Q: What does r2SCAN give for the (111) surface of Ag (Fm-3m) (ending in Ag over Ag)?
A: The outer atoms move out from slab middle (Ag) is -0.01 Å.

Task: estimate the r2SCAN result for the (0001) face of calcite (calcium carbonate) (outermost layer a half layer of Ca, subsurface CO3).
Answer: outer atoms move out from slab middle (Ca) -0.24 Å